At the HSE level, holes in DyMgIn in P-62m shows a Seebeck coefficient S at T = 900 K and doping concentration 1e+18 cm⁻³ of -26 uV/K, a Seebeck coefficient S at T = 900 K and doping concentration 1e+19 cm⁻³ of -26 uV/K, a Seebeck coefficient S at T = 900 K and doping concentration 1e+20 cm⁻³ of -24 uV/K and a Seebeck coefficient S at T = 900 K and doping concentration 1e+21 cm⁻³ of 28 uV/K.